Crystal	Symmetry	Case	Functional	Remark	Result
In$_3$Ga$_4$P$_3$Sb$_4$	R3m, No. 160	+1.5% uniaxial strain along [0001]	r2SCAN	-	lattice constant a 4.248 Å; lattice constant c 74.85 Å; density 5.126 g/cm³; mean distance to the nearest neighbour 2.571 Å; shortest distance from P to its first shell of neighbours 2.383 Å; longest distance from P to its first shell of neighbours 2.595 Å
AgAlSe$_2$O$_8$	C2/m, No. 12	-	SevenNet-0+D3(BJ) (machine-learned potential)	-	shear modulus (Hill average) 28.71 GPa; Young's modulus (Hill average) 72.61 GPa; Poisson's ratio (Hill average) 0.265; longitudinal speed of sound in a polycrystal 4.470 km/s; transverse speed of sound in a polycrystal 2.528 km/s; elastic Debye temperature 356.3 K
RuRhPtAl	F$\bar{4}$3m, No. 216	-	SOGGA	-	calculated band gap 0.00 eV
Zr$_6$AlCrO$_2$	Amm2, No. 38	-	HSE06	-	volume 16.7 Å³/atom
Rb3NiO2	P42/mnm	spins alternating (001) planes	LDA	-	magnetic moment 0.00 μB/atom
Y$_6$Ga$_2$N	Fm$\bar{3}$m, No. 225	-	HSE06	-	lowest optical phonon at the zone centre (negative if imaginary) 28.28 cm⁻¹
In7GaSe4S4	P3m1	+1.5% biaxial strain in the (0001) plane	GW (G₀W₀@r²SCAN)	-	calculated smallest direct gap 1.278 eV
MnFe$_4$Al$_3$	P4/mmm, No. 123	+2% uniaxial strain along [001]	r2SCAN	doubtful: it relaxed to a cell whose proportions differ from the given one's by over 8%	volume 12.9 Å³/atom